With r²SCAN ΔSCF on r²SCAN+rVV10 geometries, we obtain for a surface Si atom (bonded to 3 Si, and to Si of the adsorbate; level with the adsorbate-free surface's top heavy atom) beside the adsorbed product of the step Si-H* + SiCl4 → Si-SiCl3* + HCl on hydrogen-passivated Si(100)-2×1 surface with a single H on every dimer atom (θ = 0.85 nm⁻²) (remark: its lab check passed, but had no case like this; the product may have lower forms) a BE(Si 2p3/2) relative to E_vac of the surface prior to adsorption (single-line experimental calibration) of 104.06 eV, a Si 2p3/2 relative binding energy (substrate line set to zero) of 0.21 eV, an initial-state contribution to the substrate-referenced silicon 2p3/2 binding-energy shift of 0.10 eV and a final-state relaxation term in BE(Si 2p3/2) − BE(substrate Si 2p3/2) of 0.11 eV.
Calculations on the C-H interstitial pair in Al2Cu (space group No. 140) (θ structure, 96-site supercell, solute spacing 2.95 Å, coordination shells sharing no host atom, 4 Al around C, 2 Al around H) with RPBE on rescaled r²SCAN geometries (remark: not checked against measurements) yield an E_b (positive if bound) of 0.076 eV.
Calculations on a shorted capacitor of tetragonal (P4mm) BaTiO3 (001) between RuO2-ended SrRuO3(001) electrodes (21 cation planes thick, ending in BaO, cubic perovskite SrRuO3 strained to fit the film, abrupt single-domain model) with r²SCAN+rVV10 (remark: not checked against measurements; a band edge is near the Fermi level in r2SCAN+rVV10, so carriers may spill into the film) yield a P_z(E = 0) of the mid-film structure of 24.8 μC/cm².
With r2SCAN meta-GGA, we obtain for a C atom occupying an O lattice site in monoclinic HfO2 (space group No. 14) (O sublattice position coordinated by 3 Hf atoms, mean separation 2.08 Å, total spin magnetization 0 μB (charge state +6), 1 μB (charge state +5)) (remark: it has rearranged away from the named sites; one charge is never the lowest (negative U); an unsure charge correction; this method missed its lab check) an ε(+5/+6) − E_v of 1.93 eV and an E_c − ε(+5/+6) of 2.66 eV.
Calculations on the W interstitial in zircon (ZrSiO4) with HSE06 hybrid DFT (remark: a lower state may be missing; this method missed its lab check on levels) yield a free-to-bound emission linewidth at 300 K (electron capture in charge state +3) of 0.65 eV.
With B2GP-PLYP-D3(BJ)//ωB97X-D3(BJ), we obtain for gaseous Htfac (name: trifluoroacetylacetone (enol)) a VIE of 10.05 eV and an adiabatic electron affinity (AEA) of 0.73 eV.
With LAK on r²SCAN geometries, we obtain for Sn-substituted In2O3 (Ia-3, 1.56% of In atoms replaced, dopant density 4.8×10²⁰ cm⁻³) (dopants: neutral and periodic, site neighbors: 6 O, lattice: undoped r2SCAN, site symmetry: -3, SOC: off) (remark: not checked against measurements; another form is close in energy, and other methods may prefer it) a ratio of free-electron concentration to dopant concentration of 1.
With r²SCAN with semicore states, we obtain for a Ga atom (bonded to 4 O at 1.83 to 1.87 Å) in amorphous InGaZnO4 quenched at 3 K/ps (defect-free quenched configuration #4) (remark: such values missed their lab check; a learned potential made the glass) a C_Q (e²qQ/h) of ⁷¹Ga of 8.6 MHz.